{"formula": "Cd2HgZn5S8", "sg": "Pm", "xc": "Stillinger-Weber (force field)", "shear modulus (Hill average) [GPa]": 33.32, "Young's modulus (Hill average) [GPa]": 88.11, "highest zone-centre vibration of the computed cell [cm⁻¹]": 462.0, "energy of mixing from Hg3Zn5S8 and Cd3Zn5S8 in the Pm structure [meV/atom]": 0.348, "Poisson's ratio (Hill average)": 0.322, "longitudinal speed of sound in a polycrystal [km/s]": 5.124}